Simulation summary

| Crystal | Space group | Case | Functional | Remark | Result |
|---|---|---|---|---|---|
| W2SnTe2S2Se2 | - | sheet | DFT (LDA) | - | workfunction 5.13 eV |
| CaAg2S2 | P-3m1 | (11-20) surface, 8.3 Å film | r2SCAN+SOC | doubtful: it includes the strain energy of another functional's geometry | surface energy 0.68 J/m² |
| Sr3As2 | Immm | (010) surface, 8.9 Å film | DFT (LDA) | - | calculated minimum direct band gap 0.535 eV |
| monoclinic Pb7S5SeTe | Cm | Cu_{i}^{×} center, vs. pure elements, 42 atoms/cell | DFT (r2SCAN) | - | formation energy E_f 1.27 eV |